According to optB86b-vdW, a SnSSe (S-Sn-Se from the bottom) on GaSe bilayer with the GaSe layer on AbbA and the SnSSe layer on BaC sites (atomic planes listed from the bottom, A/B/C for anions, layers strained to share one in-plane unit cell) (remark: not checked against measurements; sensitive to the choice of valence shells) has a vdW gap d_vdW (atomic plane to atomic plane) of 3.076 Å.